First-principles data

Compound  Space group  System  Method  Result
ZrNbSb  I4/mmm  +1% biaxial strain in the (100) plane  PET-MAD-S 1.6 (machine-learned potential)  strain energy per atom 0.778 meV atom⁻¹; mean in-plane normal stress in the tension-positive convention 0.638 GPa
Mg3Hf2TiIr3Al3  Imm2, orthorhombic  under biaxial strain of +1.5% in the (001) plane, other dimensions fixed  PBEsol  strain energy per atom 7.071 meV atom⁻¹; mean in-plane normal stress in the tension-positive convention 4.639 GPa
BaLuO6I  P312  +3% biaxial strain in the (0001) plane  PBEsol  strain energy per atom 18.84 meV atom⁻¹; mean in-plane normal stress in the tension-positive convention 6.085 GPa
NiAs-type AuSn  -  -2.4% isotropic strain within the (0001) plane  PET-OMat-S (machine-learned potential)  strain energy per atom 9.008 meV atom⁻¹; mean in-plane normal stress in the tension-positive convention -2.659 GPa
AlSiP  R3m  +0.75% biaxial strain in the (11-20) plane  PBEsol  strain energy per atom 1.296 meV atom⁻¹; mean in-plane normal stress in the tension-positive convention 1.363 GPa
PtS2Cl2  C2/m, monoclinic  ε_[010] = +2.4%, uniaxial  vdW-DF3-opt2  strain energy per atom 3.515 meV atom⁻¹; uniaxial stress (tension positive) 2.400 GPa
Ba2SrH3O3Br3  R3, rhombohedral  ε_[11-20] = +1%, uniaxial  r2SCAN  strain energy per atom 0.244 meV atom⁻¹; uniaxial stress (tension positive) 0.374 GPa
ordered Cd0.5Hg0.5Se  Cm, monoclinic  -0.75% isotropic strain within the (001) plane  r2SCAN  strain energy per atom 0.591 meV atom⁻¹; mean in-plane normal stress in the tension-positive convention -0.434 GPa
Tl2HSeBr  P21/m  -1.2% biaxial strain in the (001) plane  r2SCAN+rVV10  strain energy per atom 0.665 meV atom⁻¹; mean in-plane normal stress in the tension-positive convention -0.319 GPa
Al5C3N  P6_3mc, hexagonal  +1.5% isotropic strain within the (10-10) plane  PET-MAD-S 1.6 (machine-learned potential)  strain energy per atom 5.389 meV atom⁻¹; mean in-plane normal stress in the tension-positive convention 5.013 GPa
kawazulite (Bi2Te2Se)  -  +5.4% [11-20]/[1-100] shear strain  LDA  strain energy per atom 8.576 meV atom⁻¹; shearing stress 1.645 GPa
Mg3Cd3Se5Te  P3m1, trigonal  ε_[0001] = -0.8%, uniaxial  r2SCAN  strain energy per atom 0.318 meV atom⁻¹; uniaxial stress (tension positive) -0.443 GPa
SrClBr  R-3m, rhombohedral  -0.5% isotropic strain within the (11-20) plane  r2SCAN  strain energy per atom 0.223 meV atom⁻¹; mean in-plane normal stress in the tension-positive convention -0.231 GPa
BeAl2Te3Se  P1, triclinic  ε_[100] = +3%, uniaxial  r2SCAN  strain energy per atom 3.449 meV atom⁻¹; uniaxial stress (tension positive) 1.373 GPa
Bi6WO12  R-3, rhombohedral  +3% [1-100]/[11-20] shear strain  SevenNet-0 (machine-learned potential)  strain energy per atom 1.109 meV atom⁻¹; shearing stress 0.733 GPa
Bi3SbSe2Te4  R3m, rhombohedral  +1.5% axial strain along [1-100] at fixed cross-section  r2SCAN+D3(BJ)  strain energy per atom 1.674 meV atom⁻¹; uniaxial stress (tension positive) 1.100 GPa